Task: estimate the RPBE//rev-vdW-DF2 result for the reaction SiH2Cl2* → SiHCl2* + H* on Si-terminated NbSi2(10-12) precovered with 7.8 CH3 per nm² (1.53 nm² cell) (remark: the surface itself rearranges; the layer rearranges into a higher form than its reference, and a lower one may exist; may include a further rebuilding of the surface; the barrier may be far too high, as the top wasn't joined to the reactant; any barrier to entering the layer is left out; no saddle, as the path falls straight to the products).
Answer: energy of the proposed path's top relative to the gas-phase reactant 1.96 eV